Simulation summary

PET-OMat-S (machine-learned potential) gives NaGaBi (C2/m, #12) (remark: without LO-TO splitting) a highest Γ-point phonon frequency of 174 1/cm.

SevenNet-0 (machine-learned potential) predicts that Y2W (I4/mmm, #139) (remark: without LO-TO splitting) has a highest Γ-point phonon frequency of 182 1/cm.

PET-OMAD-S+D3(BJ) (machine-learned potential) gives Au2AlBSe4 (I-4) (remark: without LO-TO splitting) a highest Γ-point phonon frequency of 555 1/cm.

PET-OMat-S (machine-learned potential) predicts that Hf2Ir5Mn (Amm2, #38) (remark: without LO-TO splitting) has a highest Γ-point phonon frequency of 230 1/cm.

GGA-PBEsol gives EuMgAl3 (I-4m2, #119) (remark: without LO-TO splitting) a highest Γ-point phonon frequency of 389 1/cm.

GGA-PBEsol gives Al3In3Se2S4 (P1, #1) (remark: without LO-TO splitting) a highest Γ-point phonon frequency of 398 1/cm.

MACE-MPA-0 (machine-learned potential) gives Ru2Al2Co (R3m, #160) (remark: without LO-TO splitting) a highest Γ-point phonon frequency of 336 1/cm.

EAM (force field) predicts that NiPtAgCuTi4 (Pmm2, #25) (remark: doubtful: it relaxed to a cell whose proportions differ from the given one's by over 8%; without LO-TO splitting) has a highest Γ-point phonon frequency of 287 1/cm.

SevenNet-l3i5 (machine-learned potential) gives Cd4N3 (I4/mmm, #139) (remark: without LO-TO splitting) a highest Γ-point phonon frequency of 419 1/cm.

MACE-MPA-0 (machine-learned potential) gives Y2SiSe (R-3m, #166) (remark: without LO-TO splitting) a highest Γ-point phonon frequency of 288 1/cm.

PET-OMat-S (machine-learned potential) predicts that Li3BiSe4 (I-42m) (remark: without LO-TO splitting) has a highest Γ-point phonon frequency of 336 1/cm.

GGA-PBEsol predicts that Pd5PbP (P4/mmm, #123) (remark: without LO-TO splitting) has a highest Γ-point phonon frequency of 328 1/cm.

GGA-PBEsol gives In3GaAs3Sb (Amm2, #38) (remark: without LO-TO splitting) a highest Γ-point phonon frequency of 231 1/cm.

GGA-PBEsol gives Rb2HfClBr5 (I4mm, #107) (remark: without LO-TO splitting) a highest Γ-point phonon frequency of 293 1/cm.

PET-MAD-S 1.6+D3(BJ) (machine-learned potential) predicts that ordered Cs0.4Na0.6Br (C2/m, #12) (remark: without LO-TO splitting) has a highest Γ-point phonon frequency of 183 1/cm.

r2SCAN+rVV10 gives MnC18N5H16O4 (P-1, #2) (+4.5% [001] uniaxial strain, lateral dimensions fixed) (remark: without LO-TO splitting) a highest Γ-point phonon frequency of 3189 1/cm.

MACE-MPA-0 (machine-learned potential) predicts that PbCd2S3 (P3m1, #156) (remark: without LO-TO splitting) has a highest Γ-point phonon frequency of 273 1/cm.

GGA-PBEsol predicts that Mg3BN3 (P4/mmm, #123) (under biaxial strain of +1.5% in the (100) plane) (remark: without LO-TO splitting) has a highest Γ-point phonon frequency of 1719 1/cm.

MACE-MPA-0 (machine-learned potential) predicts that ZrPd2RuSi4 (Pm, #6) (remark: without LO-TO splitting) has a highest Γ-point phonon frequency of 389 1/cm.

MACE-MPA-0 (machine-learned potential) predicts that TiNi2Al5 (P2/m, #10) (remark: without LO-TO splitting) has a highest Γ-point phonon frequency of 351 1/cm.

MACE-MPA-0 (machine-learned potential) predicts that Sc6ZrTiO2 (Cm, #8) (remark: without LO-TO splitting) has a highest Γ-point phonon frequency of 456 1/cm.

GGA-PBEsol gives BaHfN2O8 (P-3m1) (remark: without LO-TO splitting) a highest Γ-point phonon frequency of 1093 1/cm.

r2SCAN+D3(BJ) predicts that C2H7N3O2 (P-1) (at 1 GPa) (remark: without LO-TO splitting) has a highest Γ-point phonon frequency of 3309 1/cm.

MACE-MPA-0 (machine-learned potential) predicts that Hg2BeTe3 (I4/mmm, #139) (remark: without LO-TO splitting) has a highest Γ-point phonon frequency of 349 1/cm.